La1 O6 Sb1 Sr1 Zn1 (space group #7) by QSGW -> calculated Eg 5.93 eV
Be2 Mg1 Te5 Zn2 (space group #5) by G0W0 with spin-orbit coupling -> calculated Eg 3.09 eV